Calculated properties

Compound, Theory, Remark, low-frequency dielectric constant
"amorphous Sr–Zr–Hf–O (18.6 at.% Sr, 15 at.% Zr, 5.9 at.% Hf and 60.5 at.% O)", r2SCAN, a learned potential made the glass, 16.7
amorphous Si63Li25Na12 oxide, r2SCAN, a learned potential made the glass, 5.34
"amorphous Si–Ca–Ba–O–N (30.9 at.% Si, 10.6 at.% Ca, 2.6 at.% Ba, 17.9 at.% O and 38 at.% N)", r2SCAN, a learned potential made the glass, 11.0
amorphous Si21Te79, r2SCAN, a learned potential made the glass, 19.3
amorphous In56Mg21Ga16Zn7 oxide, r2SCAN, a learned potential made the glass, 13.6
amorphous GeSiTe (atomic ratio Ge:Si:Te = 27:42:31), r2SCAN, a learned potential made the glass, 17.2
"amorphous SiC:H (59 at.% Si, 21 at.% C and 20 at.% H, density 2.322 g/cm³)", r2SCAN, a learned potential made the glass, 12.1
"amorphous Si–Ca–P–O (22.5 at.% Si, 10.5 at.% Ca, 3.3 at.% P and 63.7 at.% O)", r2SCAN, a learned potential made the glass, 6.45
"amorphous Sn–Zr–Ga–In–O (11.1 at.% Sn, 9.7 at.% Zr, 8.2 at.% Ga, 6.8 at.% In and 64.2 at.% O)", r2SCAN, a learned potential made the glass, 16.7
amorphous Sn67Ga33 oxide, r2SCAN, a learned potential made the glass, 13.1
"amorphous Hf–O–N (38.5 at.% Hf, 30.8 at.% O and 30.8 at.% N)", r2SCAN, a learned potential made the glass, 24.5
"amorphous Si–Al–B–O–N (26.9 at.% Si, 9 at.% Al, 4.9 at.% B, 28.4 at.% O and 30.8 at.% N)", r2SCAN, a learned potential made the glass, 7.05
"amorphous Si–Ca–O–N (21.2 at.% Si, 19.6 at.% Ca, 53.2 at.% O and 5.9 at.% N)", r2SCAN, a learned potential made the glass, 9.14
"amorphous Al–Zn–In–O (15.1 at.% Al, 15.1 at.% Zn, 12.9 at.% In and 57 at.% O)", r2SCAN, a learned potential made the glass, 11.6
"amorphous La–Zr–O–N (39.2 at.% La, 4.4 at.% Zr, 34.4 at.% O and 22 at.% N)", r2SCAN, a learned potential made the glass, 27.2
"amorphous Zn–Ge–Al–O (30.6 at.% Zn, 8.9 at.% Ge, 4.9 at.% Al and 55.7 at.% O)", r2SCAN, a learned potential made the glass, 11.3
"amorphous Si–Te–O (3.3 at.% Si, 30 at.% Te and 66.7 at.% O)", r2SCAN, a learned potential made the glass, 23.2
"amorphous Al–Li–O (34.8 at.% Al, 8.7 at.% Li and 56.5 at.% O)", r2SCAN, a learned potential made the glass, 7.74
"amorphous Si–Sr–O–N (38 at.% Si, 2.9 at.% Sr, 19.5 at.% O and 39.6 at.% N)", r2SCAN, a learned potential made the glass, 8.30
"amorphous Ta–Ba–Si–Zr–O (12.3 at.% Ta, 8.5 at.% Ba, 8.2 at.% Si, 5.1 at.% Zr and 65.9 at.% O)", r2SCAN, a learned potential made the glass, 13.9
amorphous Al58Zr23Mg19 oxide, r2SCAN, a learned potential made the glass, 13.0
"amorphous Ta–Zr–O (16 at.% Ta, 14.7 at.% Zr and 69.3 at.% O)", r2SCAN, a learned potential made the glass, 20.6
"amorphous Ti–Hf–Ta–O (15.7 at.% Ti, 9 at.% Hf, 7.4 at.% Ta and 67.9 at.% O)", r2SCAN, a learned potential made the glass, 22.7
amorphous GaSbSe (atomic ratio Ga:Sb:Se = 24:18:58), r2SCAN, a learned potential made the glass, 17.2
amorphous SnSb₂Se₇, r2SCAN, a learned potential made the glass, 20.0
"amorphous In–Ge–Sn–Ga–O (15.8 at.% In, 11 at.% Ge, 5.1 at.% Sn, 4.8 at.% Ga and 63.2 at.% O)", r2SCAN, a learned potential made the glass, 13.4
"amorphous Al–Hf–Si–O–N (12.2 at.% Al, 11.9 at.% Hf, 11.9 at.% Si, 60.1 at.% O and 3.8 at.% N)", r2SCAN, a learned potential made the glass, 10.3
"amorphous Si–Ca–Y–O–N (30.4 at.% Si, 7.2 at.% Ca, 4.6 at.% Y, 23.7 at.% O and 34.1 at.% N)", r2SCAN, a learned potential made the glass, 10.6
"amorphous In–Zn–O (37.7 at.% In, 2.8 at.% Zn and 59.4 at.% O)", r2SCAN, a learned potential made the glass, 15.5
amorphous GeTeSe (atomic ratio Ge:Te:Se = 22:23:55), r2SCAN, a learned potential made the glass, 12.5
"amorphous Si–Al–Sr–Li–O (23.7 at.% Si, 5.6 at.% Al, 4.5 at.% Sr, 3.8 at.% Li and 62.3 at.% O)", r2SCAN, a learned potential made the glass, 5.80
amorphous Hf55Zr34Sr11 oxide, r2SCAN, a learned potential made the glass, 21.5